Within r2SCAN+rVV10, the reaction MoO2Cl2 → MoOCl2* + O* at a full inhibitor layer of pyridine (bound by pyridine → C5H4N* + ½ H2; 5.2 per nm²) on distorted cubic TaN(100), bare (in-plane cell area 1.54 nm²) (remark: the ideal slab's distortion is peculiar to this cell; the reference layer relaxed to a lower form) is found to have a QTAIM charge of the reacting Ta atom at the transition state of 2.44 e, a QTAIM charge of the reacting Mo atom at the transition state of 1.97 e and a QTAIM charge of the reacting O atom at the transition state of -1.06 e.